DFT results

With PBEsol, we obtain for the band of the umbrella of CH3 bonded to Si (3 modes per cell) at the reacting site after the step O-H* + SiMe3(OEt) → O-SiMe3* + EtOH on a-SiO2 (4.1 OH/nm²) (cell area 1.5 nm²) (remark: such values missed their lab check in r2SCAN+rVV10; one small patch, and a learned potential made the glass; the product may have lower forms) an intensity-weighted average harmonic wavenumber of 1216 cm^-1. With r2SCAN+rVV10, we obtain for the band of the umbrella of CH3 bonded to Si (one mode per cell) at the reacting site before the step SiH2CH3* → SiH* + CH4(g) (at two bonded surface atoms (Si-SiH2CH3 and Si-H)) on otherwise H-terminated Si(110) (cell area 1.3 nm²) a harmonic vibrational wavenumber ν̃ of 1261 cm^-1 and a harmonic frequency with H replaced by D of 987 cm^-1. Calculations on an O–C defect pair (O_N–C_Si) in β-Si3N4 (charge -2, C1 symmetry, local vibrational mode: the highest of 2 found about its light atoms, an asymmetric Si-O-Si stretch) with PBEsol at r2SCAN's lattice (remark: may lie within the host's longitudinal optical band) yield an ω_harm of 1137 cm^-1. With rev-vdW-DF2, we obtain for the band of the bend of OH bonded to two Hf (the 2nd highest in wavenumber of 4 such; one mode per cell) at the reacting site before the step (O)2HfCl2* + H2O → (O)2HfCl(OH)* + HCl (earlier: HfCl4 binds at O-H and loses Cl as HCl, then the grafted group loses Cl as HCl to another O-H) on hydroxylated (-111) face of monoclinic-phase HfO2 with singly coordinated OH at 2.3 nm⁻² and bridging OH at 2.3 nm⁻² (cell area 1.3 nm²) (remark: such values missed their lab check in r2SCAN+rVV10) a harmonic vibrational wavenumber ν̃ of 982 cm^-1.